Calculated properties

GdIn2O4 (P21/m) was studied in r2SCAN (remark: the magnetic order is undecided), where its highest magnetic moment on any atom equals 6.86 μ_B, its magnetic polarization J equals 0.00 T, its magnitude of the spin polarisation P at the Fermi energy equals 0.00 % and its min(E_non-FM) − EFM equals -4 meV per magnetic atom.

Within r2SCAN, Ti3Si (Pm-3n, #223) (remark: the magnetic order is undecided) is found to have a highest magnetic moment on any atom of 0.48 μ_B, a magnetic polarization J of 0.00 T, a magnitude of the spin polarisation P at the Fermi energy of 0.00 % and a min(E_non-FM) − EFM of -3 meV per magnetic atom.

Lu2NiO4 (Pbca) was studied in r2SCAN+U, where its highest magnetic moment on any atom equals 1.67 μ_B, its magnetic polarization J equals 0.00 T and its min(E_non-FM) − EFM equals -41 meV per magnetic atom.

Mn4TiN4 (P-43m, #215) was studied in r2SCAN, where its highest magnetic moment on any atom equals 3.46 μ_B, its magnetic polarization J equals 1.11 T and its magnitude of the spin polarisation P at the Fermi energy equals 100 %.

MnCrOF2 (P-1, #2) was studied in r2SCAN+U, where its highest magnetic moment on any atom equals 4.09 μ_B, its magnetic polarization J equals 0.00 T and its min(E_non-FM) − EFM equals -43 meV per magnetic atom.

Within r2SCAN+U, Mo2O3 (Pbcn) is found to have a highest magnetic moment on any atom of 1.69 μ_B, a magnetic polarization J of 0.00 T and a min(E_non-FM) − EFM of -155 meV per magnetic atom.

Within r2SCAN, Ti3Mn4Al (P4/mmm, #123) is found to have a highest magnetic moment on any atom of 2.66 μ_B, a magnetic polarization J of 0.64 T and a magnitude of the spin polarisation P at the Fermi energy of 51 %.

Within r2SCAN+rVV10, CuFe2Au2F14 (P-1, #2) is found to have a highest magnetic moment on any atom of 3.96 μ_B, a magnetic polarization J of 0.00 T and a min(E_non-FM) − EFM of -74 meV per magnetic atom.

MgNiF5 (C2/c, #15) was studied in r2SCAN (remark: the magnetic order is undecided), where its highest magnetic moment on any atom equals 0.94 μ_B and its magnetic polarization J equals 0.15 T.

BaScCo3 (C2/m, #12) was studied in r2SCAN (remark: the magnetic order is undecided), where its highest magnetic moment on any atom equals 1.82 μ_B, its magnetic polarization J equals 0.37 T, its magnitude of the spin polarisation P at the Fermi energy equals 34 % and its min(E_non-FM) − EFM equals 2 meV per magnetic atom.

Within r2SCAN, Co3SnSi (Pmc21, #26) (remark: the magnetic order is undecided) is found to have a highest magnetic moment on any atom of 1.73 μ_B, a magnetic polarization J of 0.49 T, a magnitude of the spin polarisation P at the Fermi energy of 16 % and a min(E_non-FM) − EFM of 1 meV per magnetic atom.

MnCrVS3 (P6322, #182) was studied in r2SCAN+rVV10, where its highest magnetic moment on any atom equals 4.21 μ_B, its magnetic polarization J equals 0.12 T and its min(E_non-FM) − EFM equals -201 meV per magnetic atom.